## Ti2NbAu2B4 (P-3m1, no. 164)
PBEsol results
volume per atom: 12 Å³ per atom

## Cs2Sb3As3Te (P-1, no. 2)
r2SCAN+rVV10 results
bulk elastic modulus: 10 GPa

## (1 1 0) antifluorite Rh2As surface, slab: large
BEEF-vdW, on RPBE's structures results
ΔE_ads of H* (DFT, BEEF-vdW): -0.29 eV
ΔE_ads of S* (DFT, BEEF-vdW): -1.10 eV
ΔE_H* − ΔE_S* from BEEF-vdW: 0.81 eV

## LiMg6V6O13 (R-3)
r2SCAN results
highest magnetic moment on any atom: 2.05 μB
saturation magnetization: 0.00 T
energy of the lowest non-ferromagnetic order relative to the ferromagnetic state: -229.9 meV per magnetic atom

## Li2CdTiO4 (I-42m)
r2SCAN results
net magnetization: 0.0 μB per atom

## Ag3F2 (P63/mmc, no. 194)
r2SCAN+rVV10 results
G: 21 GPa
Young modulus: 58 GPa

## Hf2In (P63/mmc)
r2SCAN results
G: 59.2 GPa
Young modulus: 149 GPa

## AlTi3O8 (P-4m2, no. 115)
r2SCAN+U results
E_form: -3.1 eV per atom

## LiAg23RuSb7O32 (C2, no. 5)
r2SCAN results
remark: the magnetic order is undecided
net magnetization: 0.0 μB per atom

## TlSiTe2 (P-421c, no. 114)
r2SCAN+rVV10 results
E_form: -0.2 eV per atom

## GaVO4 (C2221, no. 20)
HSE06 results
calculated band-gap energy: 4.8 eV

## Ti6Rh4Au3 (I4/mmm, no. 139)
r2SCAN results
volume per atom: 16 Å³ per atom